compound; system; functional; remark; formation energy E_f [eV]
defect chalcopyrite zinc indium selenide; neutral In-on-Zn antisite defect (In_Zn), 35-atom cell, from the pure elements; MS2; doubtful: it includes the strain energy of another functional's geometry; 1.4